* NbVIr₆ (space group P6̄m2, No. 187), Mössbauer hyperfine parameters of 193Ir: r²SCAN mean isomer shift against Ir metal 0.64 mm/s
* MgHf2CoIr2Al2 (space group P-4m2), 193Ir Mössbauer spectrum: r²SCAN mean isomer shift against Ir metal 1.07 mm/s
* ScIrIn (space group P-62m), 193Ir Mössbauer spectrum: r²SCAN mean isomer shift against Ir metal 0.32 mm/s
* TiIrP (space group P2₁/m, No. 11), Mössbauer hyperfine parameters of 193Ir: r²SCAN mean isomer shift against Ir metal -0.38 mm/s
* SrIr₂GaGe (space group P4/nmm, No. 129), Mössbauer hyperfine parameters of 193Ir: r²SCAN mean isomer shift against Ir metal 0.26 mm/s
* FeNi₂Ir₃ (space group C2/m, No. 12), Mössbauer hyperfine parameters of 193Ir: r²SCAN mean isomer shift against Ir metal 0.67 mm/s
* Zr₂Ir₄Zn₃ (space group C2/m, No. 12), Mössbauer hyperfine parameters of 193Ir: r²SCAN mean isomer shift against Ir metal 0.31 mm/s
* MnRhIr₆ (space group P4/mmm, No. 123), Mössbauer hyperfine parameters of 193Ir: r²SCAN mean isomer shift against Ir metal 0.33 mm/s
* Ti₆MoIr₅ (space group Cmmm, No. 65), Mössbauer hyperfine parameters of 193Ir: r²SCAN mean isomer shift against Ir metal 1.37 mm/s